Relaxed structures from a DFT study of Hf(NMe2)4 adsorbed on bare tetragonal W2N(001), of the β-Mo2N type

They can include metastable forms and reference structures, such as a clean host or a free molecule. Learned potentials proposed many of the starting structures, and made any amorphous part.

A slab (8 C, 24 H, 1 Hf, 36 N and 64 W atoms), relaxed in r2SCAN+rVV10 with the first 48 atoms held:
133
Lattice="12.1025 0 0 0 12.1025 0 0 0 30" pbc="T T F"
W 3.026 0 5
W 9.077 0 5
W 0 3.026 5
W 6.051 3.026 5
W 3.026 6.051 5
W 9.077 6.051 5
W 0 9.077 5
W 6.051 9.077 5
N 4.538 1.513 5.143
N 10.59 1.513 5.143
N 1.513 4.538 5.143
N 7.564 4.538 5.143
N 4.538 7.564 5.143
N 10.59 7.564 5.143
N 1.513 10.59 5.143
N 7.564 10.59 5.143
W 0 0 5.286
W 6.051 0 5.286
W 3.026 3.026 5.286
W 9.077 3.026 5.286
W 0 6.051 5.286
W 6.051 6.051 5.286
W 3.026 9.077 5.286
W 9.077 9.077 5.286
W 1.513 1.513 6.96
W 7.564 1.513 6.96
W 4.538 4.538 6.96
W 10.59 4.538 6.96
W 1.513 7.564 6.96
W 7.564 7.564 6.96
W 4.538 10.59 6.96
W 10.59 10.59 6.96
N 3.026 0 7.103
N 9.077 0 7.103
N 0 3.026 7.103
N 6.051 3.026 7.103
N 3.026 6.051 7.103
N 9.077 6.051 7.103
N 0 9.077 7.103
N 6.051 9.077 7.103
W 4.538 1.513 7.246
W 10.59 1.513 7.246
W 1.513 4.538 7.246
W 7.564 4.538 7.246
W 4.538 7.564 7.246
W 10.59 7.564 7.246
W 1.513 10.59 7.246
W 7.564 10.59 7.246
W 12.097 0.011 9.138
N 1.523 1.52 9.084
N 7.554 1.502 9.075
W 9.088 3.02 9.138
N 10.596 4.549 9.084
N 4.55 4.555 9.061
W 6.068 6.076 9.069
N 1.53 7.575 9.061
N 7.553 7.556 9.05
W 9.045 9.048 9.141
W 3.05 9.093 9.069
N 4.53 10.579 9.05
N 10.579 10.579 9.075
W 6.023 12.07 9.141
W 3.033 3.043 9.159
W 0.018 6.059 9.159
W 9.109 0.032 9.328
W 6.043 3.022 9.329
W 12.094 3.017 9.343
W 2.977 6.003 9.325
W 6.094 9.12 9.349
W 12.099 9.069 9.329
W 3.047 0.005 9.36
W 9.082 6.073 9.36
W 7.537 4.518 10.946
W 1.492 10.563 10.946
W 4.55 1.535 10.983
W 10.583 1.506 10.977
W 1.478 4.504 10.975
W 4.508 7.533 11.014
W 10.612 7.576 10.982
W 7.561 10.587 11.025
W 1.511 1.473 11.084
W 7.607 1.567 11.073
W 4.466 4.467 11.076
W 10.55 4.537 11.084
W 1.441 7.492 11.076
W 10.644 10.632 11.072
N 6.078 5.996 11.175
W 7.595 7.7 11.18
N 2.97 9.103 11.176
W 4.674 10.621 11.18
N 6.102 0.081 11.289
N 9.158 9.128 11.289
N 0.003 0.021 11.383
N 2.971 2.984 11.383
N 9.098 3.029 11.383
N 12.06 5.997 11.382
H 3.663 5.103 13.15
H 2.073 6.707 13.147
N 4.14 7.166 13.215
H 5.415 5.467 13.389
N 7.665 7.696 13.381
H 2.454 8.455 13.396
N 4.672 10.692 13.381
H 7.18 5.619 13.476
Hf 5.674 8.7 13.462
H 2.592 10.221 13.472
C 4.41 5.787 13.634
C 2.764 7.446 13.635
H 5.145 0.639 13.699
H 9.717 8.156 13.697
H 8.638 9.554 13.739
H 6.536 11.653 13.742
H 8.811 6.023 13.971
C 7.769 6.366 14.009
C 8.719 8.499 14.017
C 3.342 10.805 14.007
C 5.481 11.741 14.019
H 3.006 11.849 13.97
H 4.263 5.645 14.711
H 2.62 7.292 14.711
H 7.439 6.399 15.057
H 8.664 8.399 15.105
H 3.371 10.473 15.055
H 5.38 11.686 15.107
N 5.546 8.57 15.529
H 7.049 10.068 15.499
H 4.109 7.132 16.061
C 6.454 9.478 16.207
C 4.805 7.831 16.52
H 5.915 10.195 16.845
H 7.166 8.939 16.852
H 5.472 7.252 17.179
H 4.22 8.499 17.173

A slab (8 C, 24 H, 1 Hf, 36 N and 64 W atoms), relaxed in r2SCAN+rVV10 with the first 48 atoms held:
133
Lattice="12.1025 0 0 0 12.1025 0 0 0 30" pbc="T T F"
W 3.026 0 5
W 9.077 0 5
W 0 3.026 5
W 6.051 3.026 5
W 3.026 6.051 5
W 9.077 6.051 5
W 0 9.077 5
W 6.051 9.077 5
N 4.538 1.513 5.143
N 10.59 1.513 5.143
N 1.513 4.538 5.143
N 7.564 4.538 5.143
N 4.538 7.564 5.143
N 10.59 7.564 5.143
N 1.513 10.59 5.143
N 7.564 10.59 5.143
W 0 0 5.286
W 6.051 0 5.286
W 3.026 3.026 5.286
W 9.077 3.026 5.286
W 0 6.051 5.286
W 6.051 6.051 5.286
W 3.026 9.077 5.286
W 9.077 9.077 5.286
W 1.513 1.513 6.96
W 7.564 1.513 6.96
W 4.538 4.538 6.96
W 10.59 4.538 6.96
W 1.513 7.564 6.96
W 7.564 7.564 6.96
W 4.538 10.59 6.96
W 10.59 10.59 6.96
N 3.026 0 7.103
N 9.077 0 7.103
N 0 3.026 7.103
N 6.051 3.026 7.103
N 3.026 6.051 7.103
N 9.077 6.051 7.103
N 0 9.077 7.103
N 6.051 9.077 7.103
W 4.538 1.513 7.246
W 10.59 1.513 7.246
W 1.513 4.538 7.246
W 7.564 4.538 7.246
W 4.538 7.564 7.246
W 10.59 7.564 7.246
W 1.513 10.59 7.246
W 7.564 10.59 7.246
N 4.522 4.527 9.049
W 12.1 6.059 9.006
N 1.52 1.533 9.053
N 7.571 1.526 9.08
W 3.015 3.036 9.108
N 10.608 4.543 9.055
N 1.51 7.543 9.058
N 7.551 7.55 9.079
W 9.071 9.081 9.131
N 4.527 10.581 9.076
N 10.602 10.603 9.077
W 6.068 12.089 9.132
W 0.033 0.039 9.161
W 9.103 3.037 9.158
W 6.014 6.018 9.167
W 3.018 9.051 9.151
W 9.059 6.032 9.329
W 0.01 9.092 9.323
W 6.058 9.069 9.332
W 9.087 12.097 9.333
W 3.024 0.006 9.358
W 6.04 3.03 9.364
W 12.087 2.977 9.373
W 3.068 6.057 9.368
W 4.587 1.472 10.943
W 10.59 7.562 10.938
W 10.563 1.473 10.989
W 7.572 4.544 10.978
W 4.564 7.589 10.985
W 1.501 10.572 10.973
W 7.576 10.576 10.971
W 7.567 1.464 11.076
W 10.512 4.493 11.078
W 1.414 4.617 11.075
N 12.055 6.114 11.114
W 7.606 7.583 11.078
W 1.567 7.655 11.066
W 10.576 10.542 11.077
W 4.584 10.59 11.071
W 1.467 1.442 11.182
W 4.586 4.608 11.183
N 3.144 2.907 11.258
N 9.036 2.982 11.378
N 6.102 6.096 11.36
N 3.072 9.125 11.377
N 9.076 9.078 11.364
N 12.061 12.049 11.354
N 6.092 12.061 11.384
H 10.972 5.094 13.123
N 1 4.896 13.293
H 2.05 6.729 13.306
N 1.821 1.377 13.356
H 11.616 3.399 13.378
Hf 2.586 3.462 13.434
N 4.645 4.353 13.371
H 3.864 0.763 13.452
H 5.792 2.564 13.479
H 6.744 4.049 13.525
H 2.703 11.548 13.528
C 11.756 4.447 13.631
H 0.286 6.878 13.55
H 11.848 1.573 13.785
C 1.168 6.271 13.784
H 3.888 6.299 13.759
C 2.879 0.483 13.855
C 5.798 3.586 13.866
H 5.628 6.136 13.963
C 4.668 5.629 14.118
H 0.41 12.082 14.085
C 0.627 1.052 14.159
H 11.509 4.59 14.69
H 2.923 0.505 14.95
H 1.332 6.314 14.867
H 5.821 3.569 14.961
H 0.784 1.315 15.211
H 4.524 5.455 15.191
H 4.199 2.279 15.518
N 2.495 3.54 15.519
H 0.825 4.706 16.05
C 3.526 2.79 16.212
C 1.626 4.13 16.508
H 3.099 2.015 16.87
H 4.15 3.438 16.85
H 1.156 3.365 17.147
H 2.176 4.805 17.184

A slab (8 C, 24 H, 1 Hf, 36 N and 64 W atoms), relaxed in r2SCAN+rVV10 with the first 48 atoms held:
133
Lattice="12.1025 0 0 0 12.1025 0 0 0 30" pbc="T T F"
W 3.026 0 5
W 9.077 0 5
W 0 3.026 5
W 6.051 3.026 5
W 3.026 6.051 5
W 9.077 6.051 5
W 0 9.077 5
W 6.051 9.077 5
N 4.538 1.513 5.143
N 10.59 1.513 5.143
N 1.513 4.538 5.143
N 7.564 4.538 5.143
N 4.538 7.564 5.143
N 10.59 7.564 5.143
N 1.513 10.59 5.143
N 7.564 10.59 5.143
W 0 0 5.286
W 6.051 0 5.286
W 3.026 3.026 5.286
W 9.077 3.026 5.286
W 0 6.051 5.286
W 6.051 6.051 5.286
W 3.026 9.077 5.286
W 9.077 9.077 5.286
W 1.513 1.513 6.96
W 7.564 1.513 6.96
W 4.538 4.538 6.96
W 10.59 4.538 6.96
W 1.513 7.564 6.96
W 7.564 7.564 6.96
W 4.538 10.59 6.96
W 10.59 10.59 6.96
N 3.026 0 7.103
N 9.077 0 7.103
N 0 3.026 7.103
N 6.051 3.026 7.103
N 3.026 6.051 7.103
N 9.077 6.051 7.103
N 0 9.077 7.103
N 6.051 9.077 7.103
W 4.538 1.513 7.246
W 10.59 1.513 7.246
W 1.513 4.538 7.246
W 7.564 4.538 7.246
W 4.538 7.564 7.246
W 10.59 7.564 7.246
W 1.513 10.59 7.246
W 7.564 10.59 7.246
W 9.069 3.033 8.982
N 10.599 10.607 9.049
W 12.093 0.009 9.114
N 1.495 1.504 9.051
N 7.586 1.518 9.059
N 4.526 4.525 9.078
N 10.585 4.516 9.058
W 6.046 6.056 9.131
N 1.5 7.554 9.079
N 7.577 7.577 9.078
W 3.043 9.059 9.132
N 4.548 10.602 9.079
W 6.081 0.012 9.158
W 2.988 2.992 9.164
W 12.091 6.021 9.159
W 9.11 9.114 9.163
W 6.032 3.009 9.325
W 3.029 6.039 9.332
W 9.094 6.069 9.325
W 6.062 9.073 9.332
W 3.019 0.003 9.361
W 0.047 3.037 9.373
W 12.099 9.084 9.36
W 9.065 12.055 9.372
W 7.565 4.538 10.932
W 1.561 10.539 10.939
W 4.548 1.522 10.977
W 1.547 4.561 10.989
W 4.551 7.552 10.969
W 10.581 7.554 10.976
W 7.541 10.557 10.988
W 7.474 1.465 11.077
W 10.498 1.604 11.07
N 9.024 3.079 11.078
W 4.582 4.555 11.077
W 10.637 4.628 11.077
W 7.546 7.52 11.077
W 1.56 7.561 11.074
W 4.542 10.543 11.074
W 1.568 1.562 11.184
W 10.536 10.535 11.183
N 0.126 11.974 11.27
N 3.076 3.065 11.357
N 0.049 6.096 11.383
N 6.049 6.052 11.363
N 3.069 9.034 11.386
N 9.036 9.025 11.355
N 6.006 12.055 11.383
H 8.015 2.292 13.125
H 9.85 4.104 13.121
N 10.136 1.979 13.28
Hf 11.638 0.457 13.434
N 1.622 1.251 13.366
N 10.825 10.475 13.366
H 3.628 0.561 13.537
H 8.555 0.609 13.535
H 11.536 3.538 13.497
H 11.439 8.445 13.537
H 0.664 9.597 13.479
H 2.428 11.38 13.467
C 8.766 1.666 13.682
H 1.275 3.314 13.743
C 10.479 3.345 13.668
H 8.767 10.878 13.718
C 2.612 0.283 13.867
C 11.753 9.45 13.871
H 9.258 9.227 14.049
C 1.859 2.484 14.142
H 2.913 2.775 14.065
C 9.577 10.273 14.128
H 8.569 1.912 14.732
H 10.256 3.553 14.721
H 2.605 0.246 14.962
H 11.781 9.451 14.966
H 1.602 2.335 15.197
H 9.719 10.528 15.185
N 11.525 0.563 15.517
H 0.898 11.144 15.558
H 10.093 2.022 16.014
C 0.298 11.758 16.235
C 10.781 1.327 16.489
H 1.003 0.194 16.889
H 11.835 11.065 16.88
H 11.446 1.915 17.144
H 10.187 0.676 17.152

The free adsorbate (8 C, 24 H, 1 Hf and 4 N atoms), relaxed in r2SCAN+rVV10:
37
pbc="F F F"
Hf -0.013 0.012 -0.037
C -1.474 2.471 -1.436
N -0.372 1.899 -0.701
C 0.666 2.871 -0.42
H -1.955 3.29 -0.88
H -1.148 2.886 -2.402
H -2.232 1.712 -1.64
H 1.502 2.405 0.116
H 0.299 3.701 0.204
H 1.078 3.309 -1.341
C -0.024 1.027 2.932
N -0.109 -0.075 2.001
C -0.324 -1.336 2.68
H 0.813 0.902 3.637
H 0.124 1.971 2.402
H -0.94 1.125 3.533
H -0.421 -2.154 1.96
H -1.242 -1.321 3.288
H 0.508 -1.583 3.357
C -2.737 -1.082 -0.306
N -1.385 -1.28 -0.789
C -1.279 -2.42 -1.668
H -2.785 -0.228 0.381
H -3.11 -1.96 0.244
H -3.443 -0.882 -1.126
H -0.248 -2.545 -2.002
H -1.589 -3.35 -1.168
H -1.915 -2.307 -2.559
C 2.743 -1.435 0.086
N 1.833 -0.586 -0.652
C 2.426 -0.107 -1.884
H 2.285 -1.774 1.018
H 3.027 -2.325 -0.495
H 3.673 -0.907 0.346
H 1.733 0.551 -2.417
H 3.351 0.46 -1.699
H 2.684 -0.936 -2.56

A slab (8 C, 24 H, 1 Hf, 36 N and 64 W atoms), relaxed in rev-vdW-DF2 with the first 48 atoms held:
133
Lattice="12.1522 0 0 0 12.1522 0 0 0 30.123" pbc="T T F"
W 3.038 0 5.021
W 9.114 0 5.021
W 0 3.038 5.021
W 6.076 3.038 5.021
W 3.038 6.076 5.021
W 9.114 6.076 5.021
W 0 9.114 5.021
W 6.076 9.114 5.021
N 4.557 1.519 5.164
N 10.633 1.519 5.164
N 1.519 4.557 5.164
N 7.595 4.557 5.164
N 4.557 7.595 5.164
N 10.633 7.595 5.164
N 1.519 10.633 5.164
N 7.595 10.633 5.164
W 0 0 5.308
W 6.076 0 5.308
W 3.038 3.038 5.308
W 9.114 3.038 5.308
W 0 6.076 5.308
W 6.076 6.076 5.308
W 3.038 9.114 5.308
W 9.114 9.114 5.308
W 1.519 1.519 6.989
W 7.595 1.519 6.989
W 4.557 4.557 6.989
W 10.633 4.557 6.989
W 1.519 7.595 6.989
W 7.595 7.595 6.989
W 4.557 10.633 6.989
W 10.633 10.633 6.989
N 3.038 0 7.132
N 9.114 0 7.132
N 0 3.038 7.132
N 6.076 3.038 7.132
N 3.038 6.076 7.132
N 9.114 6.076 7.132
N 0 9.114 7.132
N 6.076 9.114 7.132
W 4.557 1.519 7.276
W 10.633 1.519 7.276
W 1.519 4.557 7.276
W 7.595 4.557 7.276
W 4.557 7.595 7.276
W 10.633 7.595 7.276
W 1.519 10.633 7.276
W 7.595 10.633 7.276
N 1.527 1.52 9.124
N 7.587 1.512 9.113
N 4.565 4.571 9.103
N 10.634 4.565 9.124
W 6.097 6.106 9.148
N 1.533 7.604 9.102
N 7.588 7.593 9.088
W 3.068 9.136 9.147
N 4.555 10.626 9.089
N 10.626 10.624 9.113
W 12.148 0.006 9.176
W 3.04 3.047 9.19
W 9.12 3.034 9.177
W 0.009 6.079 9.19
W 9.087 9.089 9.169
W 6.052 12.125 9.17
W 9.142 0.028 9.369
W 6.072 3.038 9.372
W 12.148 3.033 9.385
W 3.001 6.039 9.366
W 9.112 6.093 9.404
W 0 9.111 9.372
W 6.11 9.148 9.394
W 3.056 12.15 9.404
W 4.569 1.538 11.039
W 10.629 1.515 11.039
W 1.49 4.528 11.032
W 7.574 4.531 11.018
W 10.652 7.607 11.039
W 1.494 10.612 11.018
W 1.522 1.491 11.137
W 7.641 1.567 11.125
W 4.499 4.495 11.122
W 10.605 4.56 11.137
W 1.458 7.537 11.122
W 4.518 7.557 11.091
W 7.594 10.63 11.072
W 10.682 10.679 11.125
W 7.608 7.703 11.236
W 4.669 10.648 11.238
N 6.117 0.065 11.313
N 6.098 6.016 11.269
N 2.979 9.137 11.268
N 9.178 9.154 11.313
N 0.004 0.023 11.417
N 2.998 3.008 11.413
N 9.137 3.041 11.418
N 12.122 6.036 11.413
H 3.685 5.127 13.25
H 2.075 6.766 13.24
N 4.158 7.2 13.309
N 7.703 7.746 13.444
N 4.722 10.742 13.446
H 5.443 5.497 13.502
H 2.48 8.515 13.514
Hf 5.699 8.734 13.545
H 7.213 5.662 13.591
H 2.628 10.294 13.595
H 5.253 0.641 13.734
C 4.428 5.819 13.74
C 2.782 7.491 13.74
H 9.767 8.233 13.722
H 8.666 9.63 13.764
H 6.627 11.663 13.762
H 8.87 6.074 14.036
H 3.075 11.94 14.045
C 7.822 6.423 14.097
C 8.762 8.571 14.056
C 3.403 10.885 14.102
C 5.571 11.78 14.06
H 4.274 5.686 14.826
H 2.642 7.323 14.823
H 7.52 6.479 15.161
H 8.726 8.484 15.154
H 3.455 10.579 15.165
H 5.488 11.738 15.158
N 5.606 8.642 15.627
H 7.134 10.131 15.626
H 4.14 7.208 16.146
C 6.524 9.534 16.323
C 4.846 7.902 16.612
H 7.228 8.973 16.972
H 5.983 10.251 16.976
H 5.509 7.308 17.278
H 4.262 8.579 17.272

A slab (8 C, 24 H, 1 Hf, 36 N and 64 W atoms), relaxed in vdW-DF2 with the first 48 atoms held:
133
Lattice="12.4571 0 0 0 12.4571 0 0 0 30.879" pbc="T T F"
W 3.115 0 5.146
W 9.343 0 5.146
W 0 3.115 5.146
W 6.228 3.115 5.146
W 3.115 6.228 5.146
W 9.343 6.228 5.146
W 0 9.343 5.146
W 6.228 9.343 5.146
N 4.671 1.557 5.294
N 10.9 1.557 5.294
N 1.557 4.671 5.294
N 7.786 4.671 5.294
N 4.671 7.786 5.294
N 10.9 7.786 5.294
N 1.557 10.9 5.294
N 7.786 10.9 5.294
W 0 0 5.441
W 6.228 0 5.441
W 3.115 3.115 5.441
W 9.343 3.115 5.441
W 0 6.228 5.441
W 6.228 6.228 5.441
W 3.115 9.343 5.441
W 9.343 9.343 5.441
W 1.557 1.557 7.164
W 7.786 1.557 7.164
W 4.671 4.671 7.164
W 10.9 4.671 7.164
W 1.557 7.786 7.164
W 7.786 7.786 7.164
W 4.671 10.9 7.164
W 10.9 10.9 7.164
N 3.115 0 7.311
N 9.343 0 7.311
N 0 3.115 7.311
N 6.228 3.115 7.311
N 3.115 6.228 7.311
N 9.343 6.228 7.311
N 0 9.343 7.311
N 6.228 9.343 7.311
W 4.671 1.557 7.458
W 10.9 1.557 7.458
W 1.557 4.671 7.458
W 7.786 4.671 7.458
W 4.671 7.786 7.458
W 10.9 7.786 7.458
W 1.557 10.9 7.458
W 7.786 10.9 7.458
N 7.777 1.541 9.348
N 4.674 4.683 9.345
N 1.585 7.794 9.346
W 3.132 9.334 9.287
W 9.341 9.342 9.252
W 12.442 0.016 9.404
N 1.551 1.546 9.357
W 3.094 3.104 9.368
W 9.366 3.132 9.37
N 10.902 4.684 9.364
W 0.006 6.218 9.406
N 7.791 7.801 9.364
N 4.65 10.873 9.384
N 10.878 10.883 9.354
W 6.205 12.436 9.436
W 6.261 6.266 9.462
W 9.416 0.069 9.65
W 6.259 3.14 9.635
W 12.44 9.328 9.64
W 3.173 0.016 9.697
W 0.006 3.113 9.68
W 3.061 6.176 9.659
W 9.305 6.219 9.697
W 6.246 9.374 9.69
W 4.635 1.645 11.317
W 10.867 1.575 11.342
W 1.59 4.617 11.327
W 7.812 4.591 11.325
W 10.846 7.862 11.288
W 1.576 10.815 11.274
W 7.843 10.813 11.325
W 1.573 1.492 11.434
W 7.833 1.588 11.408
W 4.692 4.658 11.399
W 10.902 4.706 11.438
W 1.356 7.644 11.406
W 4.55 7.829 11.423
N 9.364 9.347 11.432
W 11.073 11.038 11.432
N 3.038 9.347 11.471
W 7.625 7.767 11.56
W 4.949 11.055 11.57
N 6.342 0.164 11.672
N 3.094 3.13 11.678
N 9.392 3.115 11.695
N 6.238 6.093 11.693
N 0.066 0.062 11.758
N 12.38 6.153 11.754
N 4.238 7.573 13.79
N 7.881 7.915 13.824
N 4.981 11.104 13.843
H 2.139 7.204 13.886
H 9.993 8.307 13.939
H 2.575 8.923 13.91
H 3.7 5.513 13.993
H 5.445 5.813 14.04
Hf 5.887 9.019 13.959
H 8.983 9.755 13.999
H 2.863 10.748 13.965
H 5.602 0.668 14.227
H 7.28 5.876 14.16
H 6.921 11.951 14.212
C 4.482 6.2 14.347
C 2.87 7.945 14.26
C 9.044 8.716 14.323
H 8.986 6.189 14.434
C 3.641 11.295 14.492
C 5.88 12.102 14.508
H 3.362 12.355 14.459
C 7.979 6.606 14.555
H 4.445 6.21 15.442
H 2.8 7.926 15.353
H 9.085 8.675 15.415
H 3.666 10.968 15.541
H 7.781 6.748 15.626
H 5.796 12.01 15.594
H 7.629 10.362 16.032
N 5.934 9.057 16.087
H 4.276 7.876 16.696
C 6.994 9.841 16.751
C 5.079 8.469 17.125
H 7.645 9.201 17.367
H 6.566 10.606 17.418
H 5.656 7.814 17.797
H 4.618 9.248 17.755

A slab (32 N and 64 W atoms), relaxed in rev-vdW-DF2 with the first 48 atoms held:
96
Lattice="12.1522 0 0 0 12.1522 0 0 0 30.123" pbc="T T F"
W 3.038 0 5.021
W 9.114 0 5.021
W 0 3.038 5.021
W 6.076 3.038 5.021
W 3.038 6.076 5.021
W 9.114 6.076 5.021
W 0 9.114 5.021
W 6.076 9.114 5.021
N 4.557 1.519 5.164
N 10.633 1.519 5.164
N 1.519 4.557 5.164
N 7.595 4.557 5.164
N 4.557 7.595 5.164
N 10.633 7.595 5.164
N 1.519 10.633 5.164
N 7.595 10.633 5.164
W 0 0 5.308
W 6.076 0 5.308
W 3.038 3.038 5.308
W 9.114 3.038 5.308
W 0 6.076 5.308
W 6.076 6.076 5.308
W 3.038 9.114 5.308
W 9.114 9.114 5.308
W 1.519 1.519 6.989
W 7.595 1.519 6.989
W 4.557 4.557 6.989
W 10.633 4.557 6.989
W 1.519 7.595 6.989
W 7.595 7.595 6.989
W 4.557 10.633 6.989
W 10.633 10.633 6.989
N 3.038 0 7.132
N 9.114 0 7.132
N 0 3.038 7.132
N 6.076 3.038 7.132
N 3.038 6.076 7.132
N 9.114 6.076 7.132
N 0 9.114 7.132
N 6.076 9.114 7.132
W 4.557 1.519 7.276
W 10.633 1.519 7.276
W 1.519 4.557 7.276
W 7.595 4.557 7.276
W 4.557 7.595 7.276
W 10.633 7.595 7.276
W 1.519 10.633 7.276
W 7.595 10.633 7.276
N 1.519 1.52 9.12
N 7.595 1.519 9.12
N 4.557 4.558 9.12
N 10.633 4.558 9.12
N 1.519 7.596 9.12
N 7.595 7.595 9.12
N 4.557 10.634 9.12
N 10.633 10.633 9.12
W 0 0 9.183
W 6.076 0 9.183
W 3.038 3.038 9.183
W 9.114 3.038 9.183
W 0 6.076 9.183
W 6.076 6.076 9.183
W 3.038 9.114 9.183
W 9.114 9.114 9.183
W 3.038 0 9.389
W 9.114 0 9.389
W -0.001 3.038 9.389
W 6.076 3.039 9.389
W 3.038 6.076 9.389
W 9.114 6.077 9.389
W 0 9.115 9.389
W 6.076 9.115 9.389
W 4.557 1.519 11.047
W 10.633 1.519 11.047
W 1.518 4.558 11.046
W 7.594 4.558 11.047
W 4.558 7.595 11.046
W 10.633 7.595 11.046
W 1.518 10.634 11.047
W 7.594 10.634 11.047
W 1.519 1.52 11.138
W 7.596 1.52 11.138
W 4.556 4.556 11.138
W 10.632 4.557 11.138
W 1.52 7.595 11.138
W 7.596 7.596 11.138
W 4.556 10.632 11.138
W 10.633 10.633 11.138
N -0.001 0 11.395
N 6.076 0 11.395
N 3.037 3.038 11.396
N 9.114 3.039 11.395
N 0 6.076 11.395
N 6.076 6.077 11.394
N 3.038 9.114 11.396
N 9.114 9.115 11.396

A slab (32 N and 64 W atoms), relaxed in vdW-DF2 with the first 48 atoms held:
96
Lattice="12.4571 0 0 0 12.4571 0 0 0 30.879" pbc="T T F"
W 3.115 0 5.146
W 9.343 0 5.146
W 0 3.115 5.146
W 6.228 3.115 5.146
W 3.115 6.228 5.146
W 9.343 6.228 5.146
W 0 9.343 5.146
W 6.228 9.343 5.146
N 4.671 1.557 5.294
N 10.9 1.557 5.294
N 1.557 4.671 5.294
N 7.786 4.671 5.294
N 4.671 7.786 5.294
N 10.9 7.786 5.294
N 1.557 10.9 5.294
N 7.786 10.9 5.294
W 0 0 5.441
W 6.228 0 5.441
W 3.115 3.115 5.441
W 9.343 3.115 5.441
W 0 6.228 5.441
W 6.228 6.228 5.441
W 3.115 9.343 5.441
W 9.343 9.343 5.441
W 1.557 1.557 7.164
W 7.786 1.557 7.164
W 4.671 4.671 7.164
W 10.9 4.671 7.164
W 1.557 7.786 7.164
W 7.786 7.786 7.164
W 4.671 10.9 7.164
W 10.9 10.9 7.164
N 3.115 0 7.311
N 9.343 0 7.311
N 0 3.115 7.311
N 6.228 3.115 7.311
N 3.115 6.228 7.311
N 9.343 6.228 7.311
N 0 9.343 7.311
N 6.228 9.343 7.311
W 4.671 1.557 7.458
W 10.9 1.557 7.458
W 1.557 4.671 7.458
W 7.786 4.671 7.458
W 4.671 7.786 7.458
W 10.9 7.786 7.458
W 1.557 10.9 7.458
W 7.786 10.9 7.458
W 0 0 9.408
W 6.229 0 9.407
N 1.557 1.558 9.358
N 7.785 1.558 9.358
W 3.114 3.115 9.408
W 9.343 3.115 9.408
N 4.671 4.672 9.358
N 10.9 4.672 9.358
W 0 6.229 9.407
W 6.229 6.229 9.407
N 1.557 7.786 9.358
N 7.785 7.786 9.358
W 3.114 9.343 9.408
W 9.343 9.343 9.408
N 4.671 10.901 9.358
N 10.9 10.9 9.358
W 3.114 0 9.675
W 9.343 0.001 9.675
W -0.001 3.115 9.675
W 6.228 3.115 9.675
W 3.114 6.229 9.675
W 9.343 6.229 9.675
W 0 9.344 9.675
W 6.229 9.344 9.675
W 4.672 1.557 11.34
W 10.9 1.557 11.34
W 1.556 4.673 11.34
W 7.785 4.673 11.34
W 4.672 7.785 11.34
W 10.9 7.786 11.34
W 1.556 10.901 11.34
W 7.785 10.901 11.34
W 1.557 1.558 11.436
W 7.786 1.558 11.435
W 4.67 4.67 11.435
W 10.899 4.671 11.435
W 1.558 7.786 11.436
W 7.787 7.787 11.435
W 4.67 10.899 11.435
W 10.899 10.9 11.436
N -0.001 0 11.683
N 6.228 0 11.682
N 3.114 3.115 11.684
N 9.342 3.115 11.683
N 0 6.229 11.683
N 6.228 6.229 11.682
N 3.114 9.343 11.684
N 9.343 9.344 11.683

A slab (32 N and 64 W atoms), relaxed in vdW-DF2 with the first 48 atoms held:
96
Lattice="12.4571 0 0 0 12.4571 0 0 0 30.879" pbc="T T F"
W 3.115 0 5.146
W 9.343 0 5.146
W 0 3.115 5.146
W 6.228 3.115 5.146
W 3.115 6.228 5.146
W 9.343 6.228 5.146
W 0 9.343 5.146
W 6.228 9.343 5.146
N 4.671 1.557 5.294
N 10.9 1.557 5.294
N 1.557 4.671 5.294
N 7.786 4.671 5.294
N 4.671 7.786 5.294
N 10.9 7.786 5.294
N 1.557 10.9 5.294
N 7.786 10.9 5.294
W 0 0 5.441
W 6.228 0 5.441
W 3.115 3.115 5.441
W 9.343 3.115 5.441
W 0 6.228 5.441
W 6.228 6.228 5.441
W 3.115 9.343 5.441
W 9.343 9.343 5.441
W 1.557 1.557 7.164
W 7.786 1.557 7.164
W 4.671 4.671 7.164
W 10.9 4.671 7.164
W 1.557 7.786 7.164
W 7.786 7.786 7.164
W 4.671 10.9 7.164
W 10.9 10.9 7.164
N 3.115 0 7.311
N 9.343 0 7.311
N 0 3.115 7.311
N 6.228 3.115 7.311
N 3.115 6.228 7.311
N 9.343 6.228 7.311
N 0 9.343 7.311
N 6.228 9.343 7.311
W 4.671 1.557 7.458
W 10.9 1.557 7.458
W 1.557 4.671 7.458
W 7.786 4.671 7.458
W 4.671 7.786 7.458
W 10.9 7.786 7.458
W 1.557 10.9 7.458
W 7.786 10.9 7.458
W 3.113 3.115 9.348
W 9.344 3.115 9.346
W 3.114 9.342 9.345
W 9.344 9.34 9.344
W 6.228 0.001 9.42
W 12.455 0.004 9.42
N 1.561 1.563 9.361
N 7.79 1.562 9.361
N 4.663 4.664 9.361
N 10.893 4.664 9.361
W 0.001 6.227 9.421
W 6.232 6.225 9.421
N 1.562 7.79 9.361
N 7.791 7.788 9.361
N 4.665 10.894 9.362
N 10.893 10.893 9.361
W 3.114 -0.001 9.679
W 9.348 0.004 9.68
W 0.001 3.115 9.682
W 6.233 3.119 9.68
W 3.112 6.227 9.681
W 9.344 6.23 9.682
W 6.228 9.343 9.679
W 12.455 9.341 9.68
W 4.604 1.624 11.329
W 10.833 1.624 11.334
W 1.624 4.605 11.334
W 7.851 4.604 11.333
W 4.604 7.852 11.33
W 10.834 7.853 11.333
W 1.623 10.834 11.33
W 7.851 10.833 11.328
W 1.469 1.464 11.442
W 7.695 1.466 11.441
W 4.767 4.766 11.442
W 10.996 4.766 11.443
W 1.468 7.696 11.442
W 7.694 7.699 11.442
W 4.766 10.993 11.442
W 10.994 10.993 11.442
N 3.116 3.117 11.591
N 9.344 3.116 11.59
N 3.114 9.344 11.589
N 9.345 9.345 11.588
N 0.002 0.002 11.753
N 6.231 0.002 11.751
N 0.003 6.231 11.755
N 6.231 6.231 11.754
